Computed values

With DFT-PBEsol, we obtain for MoPdPt in Imm2 an E_f of -0.29 eV per atom.

Calculations on CoCuNiSn in Pm (SL with (m, n) = (2, 2)) with DFT-r2SCAN (remark: doubtful: it includes the strain energy of another functional's geometry) yield an E_f of 0.05 eV per atom.